According to BEEF-vdW, GaZn5Mn2 (Pbam, orthorhombic) has a density of states within about 0.4 eV of the Fermi level of 0.457 states/eV per atom, a spin polarisation near the Fermi level of -13.17 % and a largest spin moment on one atom of 2.720 μB.